Calculated properties

When a recoiling Si atom in Si (Fd-3m) (bonded to 4 Si, 144-atom cell at 0 K, kicked along [-1 -0.32 -0.49], 54° from pointing at a bonded neighbour, on a line that passes 0.6 Å from the Si atom 4.5 Å ahead) is calculated with r2SCAN molecular dynamics (remark: not checked against measurements; may be too low, as the damage wasn't relaxed), the displacement threshold energy Ed for creating a stable defect of any kind is 15.0 eV and the threshold displacement energy for Frenkel pair formation (not necessarily involving the struck atom) is 15.0 eV.
When the Ge PKA in germanium (Fd-3m, cubic) ([-1 -0.32 -0.49] recoil in a 144-atom cell at 0 K, 4-fold Ge coordination, launched 54° from the vector to a bonded neighbour, initial line of flight passing 0.6 Å from the Ge atom 4.7 Å ahead) is calculated with r2SCAN molecular dynamics (remark: not checked against measurements), the displacement threshold energy Ed for creating a stable defect of any kind is 13.7 eV and the threshold displacement energy for Frenkel pair formation (not necessarily involving the struck atom) is 13.7 eV.
We ran PBEsol molecular dynamics on the O PKA in alumina (corundum-type, 4-fold Al coordination, 190-atom cell, T = 0 K, launched along [-0.77 -0.23 1 0.05] at 53° to the vector to a bonded neighbor, aimed to pass 0.6 Å from the O atom 2.5 Å ahead) (remark: the same calculation in r2SCAN missed its lab check in oxides) and found that its displacement threshold energy Ed for creating a stable defect of any kind is 23.7 eV.
When the S PKA in tungsten disulfide (2H polytype, bonded to 3 W, 150-atom cell at 0 K, at r2SCAN+rVV10's lattice, kicked about 3° off the line of one of its bonds, towards that neighbour, 3° from pointing at a bonded neighbour, 47° from the c axis, on a line that passes 0.1 Å from the W atom 2.4 Å ahead) is calculated with r2SCAN molecular dynamics (remark: not checked against measurements), the displacement threshold energy Ed for creating a stable defect of any kind is 16.4 eV and the threshold displacement energy for Frenkel pair formation (not necessarily involving the struck atom) is 16.4 eV.